At the DFT-PBEsol level, trigonal Pt4AlTlP3I3 in P3m1, No. 156 (ε_[0001] = -4.5%, uniaxial) shows a mean lateral strain ε_lat of 1.343 %. At the DFT-PBEsol level, trigonal SiGe in P3m1, No. 156 (ε_[0001] = +1%, uniaxial) shows a mean lateral strain ε_lat of -0.167 %.